1. barium calcium titanium oxide BaCaTiO₄ (#11): r2SCAN meta-GGA formation energy -3.26 eV/atom
2. Ca₂MgAu₉Zn₂ intermetallic (#21): r2SCAN meta-GGA formation energy -0.53 eV/atom
3. MnFe7 (I4/mmm): r2SCAN meta-GGA formation energy 0.06 eV/atom
4. Mo3Cr5 (Cmmm): r2SCAN meta-GGA formation energy 0.06 eV/atom